DFT results

HSE06 hybrid DFT gives P on Si's site next to interstitial H in α-quartz SiO2 (P3221) (charge +1, spin 1/2, about C1 symmetry, nucleus: O with 1 P at 1.55 Å and 1 Si at 1.68 Å, 1.55 Å from the atom with the most spin) (remark: this charge is never the stable one) a ¹⁷O HFC principal value Aii (lowest in magnitude) of -3.12 MHz, an oxygen-17 hyperfine interaction tensor eigenvalue with the middle absolute value of -4.10 MHz, a principal component of A(¹⁷O) with the largest absolute value of -63.9 MHz and an A_iso^core(¹⁷O) of 15.9 MHz. HSE06 hybrid DFT gives Si substituting for Hf in ferroelectric orthorhombic hafnium oxide (charge -1, spin 1/2, about C1 symmetry, nucleus: O with 1 Si at 1.70 Å and 2 Hf at 2.09 to 2.24 Å, 1.7 Å from the atom with the most spin) (remark: the electron may be partly the host's own) a ¹⁷O HFC principal value Aii (lowest in magnitude) of -28.2 MHz, an oxygen-17 hyperfine interaction tensor eigenvalue with the middle absolute value of -28.5 MHz, a principal component of A(¹⁷O) with the largest absolute value of -47.3 MHz and an A_iso^core(¹⁷O) of 4.26 MHz. HSE06 hybrid DFT predicts that N substituting for O in corundum (alumina) (charge 0, spin 1/2, about C2 symmetry, nucleus: O with 4 Al at 1.85 to 1.97 Å, 2.86 Å from the atom with the most spin, mean of 2 alike) has a ¹⁷O HFC principal value Aii (lowest in magnitude) of 0.39 MHz, an oxygen-17 hyperfine interaction tensor eigenvalue with the middle absolute value of 0.43 MHz, a principal component of A(¹⁷O) with the largest absolute value of -2.37 MHz and an A_iso^core(¹⁷O) of 0.47 MHz.